Sc2S3 (Fddd): calculated and measured properties

Formation energy: calculated: r²SCAN+rVV10 -2.215 eV/atom; HSE -2.152 eV/atom; PET-MAD-S 1.6 (machine-learned potential) -2.238 eV/atom; r²SCAN+D3(BJ) -2.309 eV/atom; GGA-PBEsol -1.994 eV/atom; r²SCAN -2.197 eV/atom | experiment: -1171.5 kJ/mol, or -2.4284 eV/atom (formation enthalpy, 298 K)
Cohesive energy: calculated: r²SCAN 5.58 eV/atom; r²SCAN+rVV10 5.75 eV/atom; diffusion Monte Carlo on cohesion (with LDA's fixed nodes) 5.46 eV/atom | experiment: 5.71 eV per atom (heats of formation)
Density: calculated: r²SCAN 2.89 g/cm³; HSE 2.9 g/cm³; GGA-PBEsol 3.01 g/cm³; r²SCAN+rVV10 2.94 g/cm³ | experiment: 2.91 g/cm³; 2.96 g/cm³ (orthorhombic, powder, x-ray diffraction)